Simulation summary

When Pd₃Sb₄Sr₂Zr [P-4m2] is calculated with r²SCAN, the N(EF) is 0.41 per eV per atom.
When Au₈SiSn₂ [C2/m] is calculated with r²SCAN, the N(EF) is 0.33 per eV per atom.
When HfIn₃Ir₂Y₂ [Amm2] is calculated with r²SCAN, the N(EF) is 0.47 per eV per atom.
We ran r²SCAN on PdSnY [P-62m] and found that its N(EF) is 0.55 per eV per atom.
When Ce₂CsSe₅ [Cmcm] is calculated with r²SCAN+rVV10, the N(EF) is 1.01 per eV per atom.
We ran r²SCAN on Cu₄LaPd [P-6m2] and found that its N(EF) is 0.47 per eV per atom.
We ran r²SCAN on AmNaO₂ [I4₁/amd] and found that its N(EF) is 0.39 per eV per atom.
We ran r²SCAN on Ca9Al4 [I4/m] and found that its N(EF) is 0.78 per eV per atom.
We ran r²SCAN on CrNbZr [Imma] and found that its N(EF) is 0.90 per eV per atom.
When palladium sulfide [P4₂/mmc] is calculated with r²SCAN, the N(EF) is 0.065 per eV per atom.
We ran r²SCAN on CaPdAu2 [R-3m] and found that its N(EF) is 0.29 per eV per atom.
We ran r²SCAN on LaNiSi3 [Cmmm] and found that its N(EF) is 0.27 per eV per atom.
We ran r²SCAN on Sc6Ga2ON [Fm-3m] and found that its N(EF) is 0.53 per eV per atom.
We ran r²SCAN on AgIn₈Li₂ [P4/mmm] and found that its N(EF) is 0.39 per eV per atom.
When strontium digermanide [R-3m] is calculated with r²SCAN, the N(EF) is 0.13 per eV per atom.
When CaScZn₄ [F-43m] is calculated with r²SCAN, the N(EF) is 0.45 per eV per atom.
When Ba₂Bi₃ [Immm] is calculated with r²SCAN+rVV10, the N(EF) is 0.45 per eV per atom.
We ran r²SCAN on Ni2PtSn6 [P-31m] and found that its N(EF) is 0.48 per eV per atom.
When Al₃SiSr₄ [Pmm2] is calculated with r²SCAN, the N(EF) is 0.68 per eV per atom.
We ran r²SCAN on Au₈Rh [I4/mmm] and found that its N(EF) is 0.50 per eV per atom.
We ran r²SCAN on P₂Ru₃Sc₃Si [P-62m] and found that its N(EF) is 0.27 per eV per atom.
When Ca₂CuNiP₂ [P-6m2] is calculated with r²SCAN, the N(EF) is 0.28 per eV per atom.
We ran r²SCAN on Cu₃Y₅ [P-1] and found that its N(EF) is 0.99 per eV per atom.
When Ca₄PRh [P4/mmm] is calculated with r²SCAN, the N(EF) is 0.63 per eV per atom.
When Mo₄Nb₅Zn [P4/mmm] is calculated with r²SCAN, the N(EF) is 0.53 per eV per atom.
When Si₄V₃Zr₂ [P2₁/c] is calculated with r²SCAN, the N(EF) is 0.47 per eV per atom.
When Au₈BiIn₂ [P-1] is calculated with r²SCAN, the N(EF) is 0.29 per eV per atom.
When MgIrCuSn [F-43m] is calculated with r²SCAN, the N(EF) is 0.38 per eV per atom.
We ran r²SCAN on Ag₅Ga₆Zn [C2/m] and found that its N(EF) is 0.31 per eV per atom.
When Mg₄Pd₇Pt [P-1] is calculated with r²SCAN, the N(EF) is 0.41 per eV per atom.
When Rh₂Ti₃W [P4/mmm] is calculated with r²SCAN, the N(EF) is 0.59 per eV per atom.
When CCoLa₂Zn [P4/mmm] is calculated with r²SCAN, the N(EF) is 0.62 per eV per atom.